Computed values

Ag1 Ca2 Ga1 N1 (001) surface (P2_1/m, no. 11), 7.4 Å film by r²SCAN -> average nearest-neighbor distance 2.320 angstrom, distance between the top and bottom atomic planes of the slab 5.056 angstrom, shortest interatomic distance 1.930 angstrom
N6 Ti1 Y5 (010) surface (C2/m, no. 12), 5.0 Å film by r²SCAN -> average nearest-neighbor distance 2.246 angstrom, distance between the top and bottom atomic planes of the slab 3.265 angstrom, shortest interatomic distance 2.110 angstrom
ordered Hf0.5Zr0.5Sb0.5As0.5 (11-20) surface (P-6m2, no. 187), 9.7 Å film by r²SCAN -> average nearest-neighbor distance 2.659 angstrom, distance between the top and bottom atomic planes of the slab 8.393 angstrom, shortest interatomic distance 2.542 angstrom
Cd1 Mg1 Se3 Zn1 (10-10) surface (P6_3mc, no. 186), 10.8 Å film by HSE06 -> average nearest-neighbor distance 2.502 angstrom, distance between the top and bottom atomic planes of the slab 9.092 angstrom, shortest interatomic distance 2.346 angstrom
ordered Hf0.25Zr0.5Ti0.25N (110) surface (P4mm, no. 99), 6.7 Å film by r²SCAN -> average nearest-neighbor distance 2.157 angstrom, distance between the top and bottom atomic planes of the slab 4.731 angstrom, shortest interatomic distance 1.993 angstrom
Ni1 Pd2 Te2 (110) surface (Ibam, no. 72), 10.9 Å film by r²SCAN -> average nearest-neighbor distance 2.567 angstrom, distance between the top and bottom atomic planes of the slab 10.14 angstrom, shortest interatomic distance 2.484 angstrom
MgHfAs2, (11-20) film, about 8 Å thick (on the ordered crystal's own axes), with Bi for the outermost As by PBEsol -> average nearest-neighbor distance 2.702 angstrom, thickness excluding van der Waals radii 7.253 angstrom, distance from a substituted site to the nearest host atom in the film 2.900 angstrom
ordered Cd0.6Zn0.4S0.4Te0.6 (100) surface (Imm2, no. 44), 4.3 Å film by HSE06 -> average nearest-neighbor distance 2.508 angstrom, distance between the top and bottom atomic planes of the slab 3.965 angstrom, shortest interatomic distance 2.249 angstrom
ScIrO4 (P21/c), (010) surface, 7.6 Å film by r²SCAN -> average nearest-neighbor distance 1.911 angstrom, distance between the top and bottom atomic planes of the slab 7.105 angstrom, shortest interatomic distance 1.802 angstrom
As2 Ba2 Mn3 O2 (100) surface (I4/mmm, no. 139), 7.8 Å film by PBEsol (remark: not the ground state) -> average nearest-neighbor distance 2.277 angstrom, distance between the top and bottom atomic planes of the slab 7.053 angstrom, shortest interatomic distance 1.939 angstrom
Al4 Ga1 Ir1 (010) surface (I4_1/amd, no. 141), 10.5 Å film by r²SCAN -> average nearest-neighbor distance 2.496 angstrom, distance between the top and bottom atomic planes of the slab 8.793 angstrom, shortest interatomic distance 2.443 angstrom
ordered Ta2W2.5Mo0.5 (110) surface (P4/mmm, no. 123), 9.0 Å film by r²SCAN -> average nearest-neighbor distance 2.715 angstrom, distance between the top and bottom atomic planes of the slab 6.753 angstrom, shortest interatomic distance 2.650 angstrom